r2SCAN+rVV10 run on ordered W0.5Mo0.5Te2 (P-6m2), tellurium-site bismuth (next to 3 W), 1 in 16 finished: substitution energy = 1.7 eV
PET-MAD-S 1.6 (machine-learned potential) run on Mo2 Nb1 Se8 W1 (Pmm2), selenium-site antimony (site 1 of 4), 1 in 16 (remark: doubtful: it includes the strain energy of another functional's geometry) finished: substitution energy = 2.0 eV
MACE-MPA-0 (machine-learned potential) run on ordered In0.6Ga0.4As0.4Sb0.6 (Cm), arsenic-site selenium (next to 3 Ga and 1 In), 1 in 6 finished: substitution energy = -0.2 eV
DFT-r2SCAN run on ordered CdS0.5Se0.5 (P4/nmm), sulfur-site arsenic, 1 in 8 (remark: doubtful: it includes the strain energy of another functional's geometry) finished: substitution energy = 2.2 eV